First-principles data

Crystal; Space group; System; Theory; Remark; Result
a free-standing (110) film of 12 cation layers cut from monoclinic (P21/c) Hf0.5Zr0.5O2; -; Hf and Zr in alternate planes, bare; r2SCAN+rVV10; not checked against measurements; "surface energy per unit area (mean of both faces) 1.8 J/m²; relative energy ΔE referenced to monoclinic P21/c bulk 359.6 meV per cation; total energy of the corresponding bulk phase relative to the bulk m-phase (P21/c) 0.4 meV per cation; magnitude of the vacuum potential step across the slab 0.11 eV"
polycrystalline C54 TiSi2 interconnect line with a 2 nm nonconducting liner; -; aspect ratio 2, 295 K, diffuse walls, grain length = line width; LAK + a Boltzmann-Landauer line model; "not checked against measurements; some of the line model's inputs missed their lab checks"; "resistance per length, 10 nm wide trench 5330 Ω/μm; resistance per length, 15 nm wide trench 1180 Ω/μm; resistance per length, 20 nm wide trench 465 Ω/μm; resistance per length, 50 nm wide trench 36.6 Ω/μm"
an isolated pair of neutral F and As atoms; -; lowest electronic state found, spin-unrestricted; scalar-relativistic r2SCAN; -; "net number of unpaired spins at a separation of 0.15 Å 0.00; net number of unpaired spins at a separation of 0.2 Å 0.00; net number of unpaired spins at a separation of 0.25 Å 2; net number of unpaired spins at a separation of 0.3 Å 2; net number of unpaired spins at a separation of 0.35 Å 2; net number of unpaired spins at a separation of 0.4 Å 2"
bare (0001) face of ruthenium; -; "reaction RuO4 → RuO3* + O* at a full inhibitor layer of acetic acid (bound by AcOH → C2H3O2* + ½ H2; 7.6 per nm²), less one molecule per cell,, 1.57 nm² supercell, gas pressure 10 Pa"; transition-state theory on rev-vdW-DF2//r2SCAN+rVV10; "not checked against measurements; its electronic state is in doubt; with estimated vibrations"; "Arrhenius activation energy of the reaction from the adsorbed state at 250 °C 0.74 eV; log10[k(250 °C)/s⁻¹] for the adsorbed precursor state reacting 6.0; lg(rf / s⁻¹) per site, reverse reaction excluded, T = 250 °C 4.2"
free-standing (111) slab of monoclinic (P21/c) ZrO2 with 8 cation layers; -; H2O adsorbed on both faces, 4 per 49 Å² on each; r2SCAN on r2SCAN+rVV10 geometries; not checked against measurements; energy with respect to the bulk monoclinic (P21/c) phase and isolated H2O at 0 K -37.4 meV per cation
melt-quenched amorphous InGaZnO4 (quench rate 3 K/ps); -; O atom (bonded to 2 In and 2 Ga at 1.91 to 2.22 Å), non-defective cell, melt-quench realization 3; r2SCAN with semicore states; "such values missed their lab check; a learned potential made the glass; the sign means little, as η is near 1"; ¹⁷O quadrupolar coupling constant C_Q -3.01 MHz
4H-SiC (P63mc) with Sb on 2.08% of the C sites (1.0×10²¹ cm⁻³); -; periodic array of neutral dopants, site beside 4 Si (hexagonal), at the undoped r2SCAN lattice, site symmetry 3m, no spin-orbit coupling; r2SCAN meta-GGA; "not checked against measurements; another form is close in energy, and other methods may prefer it"; "doping-induced shift of the lowest level of the split conduction band edge -0.470 eV; CB-edge spectral weight in the lowest split level 23 %; conduction band edge shift ΔEc on doping (second-lowest split level) -0.078 eV; spectral weight of the first excited sublevel of the split conduction band minimum (CBM) 8 %; dopant-induced energy shift of the third-lowest level arising from conduction-band-edge splitting 0.011 eV; spectral weight of the third-lowest level into which the conduction band edge splits 64 %"
monoclinic HfO2; P21/c; Mg on Hf's site next to a vacancy of O, charge +1, spin 1/2, on the O site with 3 Hf at a mean 2.08 Å, about C1 symmetry, nucleus: Hf with 7 O at 2.02 to 2.24 Å, 2.18 Å from the atom with the most spin; PBEsol on HSE06 geometries; "this charge is never the stable one; the isotropic part lacks core polarization"; "isotropic component of the ¹⁷⁷Hf hyperfine tensor -13.2 MHz; dipolar ¹⁷⁷Hf hyperfine coupling constant T (A∥ = a_iso + 2T) -0.33 MHz"
aqueous cleavage of the Si-O bond of Si(CH3)(OH)2-OSiH3 (a cluster model of a low-k organosilicate) by water (helped by H2PO4⁻); -; 3 additional explicit water molecules, 1 M etchant, associative mechanism; PBE0-D3(BJ)/SMD//B3LYP-D4; this method missed its lab check; "effective activation Gibbs energy at 25 °C (maximum rise above the lowest preceding minimum, reactants included) 78.4 kJ mol⁻¹; log10 of the pseudo-first-order Eyring rate constant per bond in s⁻¹ at 25 °C and 1 mol/L etchant -0.9"
solution-phase Si-Si bond oxidation of SiH2(OH)-Si(SiH3)3 (Si cluster model, oxidizer: H2O2, solvent: water); -; 1 M etchant, +3 explicit H2O, multi-step oxidation; r2SCAN-D4/SMD//B3LYP-D4; this method missed its lab check; "ΔGRC relative to isolated reactants (T = 25 °C) 14.6 kJ mol⁻¹; ΔG‡(TS1) vs. separated reactants (Si–O formation + H transfer, 25 °C) 56.0 kJ mol⁻¹; relative Gibbs energy of the adduct INT2 (25 °C, separated reactants as zero) 35.4 kJ mol⁻¹; Gibbs energy of the third transition state relative to the separated reactants (Si-O forms, Si-Si breaks, O-O breaks and H transfer, 25 °C) 37.5 kJ/mol; product-complex free energy at 25 °C, referenced to the free reactants -473.6 kJ mol⁻¹"
SiO2 on Si0.75Ge0.25(001) biaxially strained to the Si lattice constant; -; "Ge atom (bonded to 3 Si at 2.43 to 2.65 Å and 1 Ge at 2.46 Å; 2.0 Å from the defect's centre; 5.8 Å into the Si0.75Ge0.25 from the interface) at a Si vacancy (charge -1; spin moment 1 μB; 4.8 Å into the Si0.75Ge0.25 from the interface) in a stack"; HSE06 hybrid DFT; "one small model of the interface; the alloy is an ordered stand-in"; net charge on Ge from ground-state IAO population analysis -0.06 e
substitutional S (Ni site) at the (011) twin boundary of NiSi in the MnP structure; -; solute coverage of 3.01 nm⁻²; PBEsol + Landauer transport; "the same calculation in r2SCAN missed its lab check on pure metals' clean boundaries; the solute changed the boundary's structure; may not be converged"; "ΔRA relative to the clean boundary 0.71 fΩ m²; resistance-area product 2.49 fΩ m²; mean probability of electron backscattering at the interface 58.7 %; Landauer conductance divided by cross-sectional area 0.2355 ×10¹⁵ S/m²"
β-Ga2O3 film (C2/m phase, (001) orientation, free-standing, 6 cation layers); -; orientation referred to a 12.2 Å × 3.0 Å × 5.8 Å cell, 2×1 periodic cell, after adsorption of 2 HCl per 37 Å² on each face; r2SCAN+rVV10; not checked against measurements; "layer-averaged bond length for cation layer 1 (layer 1 outermost, both faces averaged) 1.963 angstrom; layer-averaged bond length for cation layer 2 (layer 1 outermost, both faces averaged) 1.931 angstrom; layer-averaged bond length for cation layer 3 (layer 1 outermost, both faces averaged) 1.931 angstrom"
V8N; P4_2/mnm, no. 136; -; rev-vdW-DF2; -; V/N 12 A^3/atom
gas-phase reaction SiH(NMe2)3 → SiH2(NMe2)2 + MeN=CH2; -; -; PBE0-D3(BJ); -; "magnitude of the imaginary vibrational frequency at the first-order saddle point 603 cm-1; C···H separation in the TS structure for the bond undergoing scission 1.868 angstrom; Si···N separation in the TS structure for the bond undergoing scission 1.967 angstrom; dTS(Si-H), forming bond 1.654 angstrom"
gaseous NiO; -; name: nickel monoxide; r2SCAN-D4//ωB97X-D3(BJ); "not checked against measurements; the double hybrid and the other functionals disagree"; vertical IP 9.27 eV
aqueous cleavage of the Si-C bond of Si(OH)3-CH=CH2 (a cluster model of a low-k film, as made or after a plasma) by water; -; direct reaction in pure water with 3 more waters included explicitly, no intermediate adduct; ωB97M-V/C-PCM//B3LYP-D4; "this method missed its lab check; a lower path may exist"; "effective activation Gibbs energy at 25 °C (maximum rise above the lowest preceding minimum, reactants included) 172.7 kJ mol⁻¹; log₁₀(k_TST/s⁻¹) per bond (pure H₂O, 25 °C) -17.5"
gaseous MgMeCl; -; name: chloro(methyl)magnesium; binary-encounter-Bethe (BEB) theory on Hartree-Fock orbitals with an ωB97M-V threshold; not checked against measurements; "total cross section for ionization by electron impact at 12 eV 0.355 Å²; total cross section for ionization by electron impact at 15 eV 1.70 Å²; total cross section for ionization by electron impact at 20 eV 4.12 Å²; total cross section for ionization by electron impact at 30 eV 6.97 Å²; total cross section for ionization by electron impact at 50 eV 8.95 Å²; total cross section for ionization by electron impact at 70 eV 9.13 Å²"
the gas-phase reaction ZrF(NMe2)3 → ZrF(NMe2)2 + NMe2; -; -; PBE0-D3(BJ); -; "d_reactant(Zr-N), leaving ligand 2.033 angstrom; sum of Wiberg-Mayer bond orders to the leaving ligand 0.99; relaxed force constant of the breaking bond 292 N/m; QTAIM charge of the leaving ligand in the reactant -0.57 e; ΔE_elec for dissociation into unrelaxed fragments 394 kJ mol⁻¹"
a-SiO2 (4.1 OH/nm²); -; "band of the Si-O stretch of O bonded to two Si (mixed with the O-Si stretch of SiH3 bonded to O; umbrella of SiH3 bonded to O; one mode per cell) at the reacting site before the step O-H* + O-SiH3* → (O)2SiH2* + H2 (earlier: SiH3(NiPr2) binds at O-H and loses NiPr2 as HNiPr2), cell area 1.5 nm²"; DFT (PBEsol); "not checked against measurements; one small patch, and a learned potential made the glass"; out-of-plane IR intensity per cell 73 km/mol
dissociative ionization of gaseous MgI(OH) into Mg(OH) + I⁺ + 2 e⁻ by electron impact; -; -; CCSD(T)//ωB97X-D3(BJ); not checked against measurements; thermodynamic energy threshold E_thr at 0 K 13.68 eV
amorphous gallium-zinc oxide (5:1 Ga:Zn); -; O atom (bonded to 3 Ga at 1.81 to 1.95 Å), non-defective cell, melt-quench realization 2; HSE06 on r2SCAN geometries; "such values missed their lab check; a learned potential made the glass"; ¹⁷O quadrupolar coupling constant C_Q 4.25 MHz
(Mg, O)-codoped GaN in the layered hexagonal structure (buckling fixed at zero, 4.17% cation and 4.17% anion substitution, respectively); -; stress-free, Ga46Mg2N46O2 SQS supercell, one configuration; r2SCAN+rVV10; -; "CN_eff(O) 3.1; mean bond length around O 1.932 angstrom"
Si3N4 (amorphous, 4.3 F and 4.3 NH per nm² of surface); -; reaction F* + RuO4 → RuO4F* (bound by one of its O in the place of that F), 1.16 nm² supercell, gas pressure 10 Pa; transition-state theory on rev-vdW-DF2//r2SCAN+rVV10; "this method missed its lab check on sticking probabilities; a higher saddle may lie on the way; its edge-sharing tetrahedra may be unusually reactive; one patch of a glass that a learned potential made; the slab has a lower form; with estimated vibrations"; log10[k(250 °C)/s⁻¹] for the adsorbed precursor state reacting -2.8
WOCl/t-WSi2(112) (Si-terminated); -; -; rev-vdW-DF2; this method missed its lab check; "adsorption energy E_ads (negative = bound) -6.11 eV; energy of formation from W(s), HCl(g), H2O(g) and H2(g) -2.04 eV"
single Ru adatom on Ta(110) with W in a quarter of its top layer; -; -; transition-state theory on r2SCAN+rVV10; "not checked against measurements; the added element's arrangement is assumed"; "adatom hop rate per path along the easy diffusion direction at 25 °C 5.4e-06 s⁻¹; adatom hop rate per path along the easy diffusion direction at 100 °C 0.018 s⁻¹; adatom hop rate per path along the easy diffusion direction at 250 °C 190 s⁻¹; adatom hop rate per path along the easy diffusion direction at 400 °C 32000 s⁻¹"
gas-phase dissociative ionization e⁻ + ZrCpCl2 → ZrCl2⁺ + Cp + 2 e⁻; -; -; CCSD(T)//ωB97X-D3(BJ); not checked against measurements; thermodynamic energy threshold E_thr at 0 K 12.17 eV
aqueous cleavage of the Si-Si bond of SiH2(OH)-SiH2BH3⁻ (a cluster model of boron-doped silicon) by OH⁻; -; 3 additional explicit water molecules, 1 M etchant, associative mechanism; B3LYP-D4/C-PCM; "this method missed its lab check; continuum solvation is poor at so high a charge; B3LYP-D4 and ωB97M-V disagree, so the saddle may be misplaced"; Gibbs free energy at 25 °C of the upper point relative to the lower point (points taken from the ωB97M-V barrier) 124.3 kJ mol⁻¹
2×1-reconstructed Si0.5Ge0.5(100) surface, one H per dimer atom, after 6.5 H per square nanometre are replaced by Br; -; reaction H(surface) + 1/2 Br2(g) → Br(surface) + 1/2 H2(g), 1.23 nm² surface cell; r2SCAN+rVV10; "this method missed its lab check on metals; one random arrangement of the alloy"; coverage-averaged reaction energy, 0 → this coverage -1.35 eV
aqueous hydrolysis of Si(OH)3-OH at the Si–O linkage; -; 3 additional explicit water molecules, pure water, associative mechanism; ωB97M-V/C-PCM//B3LYP-D4; this method missed its lab check; "ΔGRC relative to isolated reactants (T = 25 °C) 9.4 kJ mol⁻¹; Gibbs free energy at 25 °C of adduct intermediate Int1 referenced to the infinitely separated reactants 59.4 kJ mol⁻¹; relative Gibbs energy of the adduct INT2 (25 °C, separated reactants as zero) 98.7 kJ mol⁻¹; G_rel of the 3rd intermediate (adduct, T = 25 °C, zero at isolated reactants) 60.9 kJ mol⁻¹; ΔG‡ of TS4 (Si–O bond scission) measured from the separated reactants at 25 °C 60.9 kJ mol⁻¹; product-complex free energy at 25 °C, referenced to the free reactants 9.2 kJ mol⁻¹"
W(110) at a terrace loading of 5.3 Cl/nm²; -; etch step *WCl3 + *Cl → WCl4(g) (the W is an adatom, and takes Cl from the terrace), 1.13 nm² surface cell; RPBE//r2SCAN+rVV10; "not checked against measurements; a structure isn't fully relaxed"; ΔE_rxn with the product adsorbed in its lowest-energy form found 0.04 eV
a-SiC:H (42 at.% H, Si40C44H60); -; reaction Si-H + HCl → Si-Cl + H2 of one molecule with one Si-H bond, mean from a sample of 3 typical bonds; rev-vdW-DF2 on r2SCAN+rVV10 geometries; "barely checked against measurements; the glass is a bond-switching model; probably about 0.2 eV too low, to judge by coupled cluster on molecules"; "ΔE‡ (relative to the separated gas molecule and glass) 1.62 eV; activation energy Ea from the lowest-energy pre-reaction state at the bond 1.43 eV"